ordered Cd₀.₅Zn₀.₅O (space group #156), (112̄0) slab, film thickness 5.1 Å; MACE-MPA-0 (machine-learned potential); γ_surf: 0.68 J m-2
Cu2InAlO4 (space group P-6m2), N substituting for O (site 4 of 4), 12.5% N; WC; total magnetization of the cell: 1 μ_B; largest on-site spin moment: 0.494 μ_B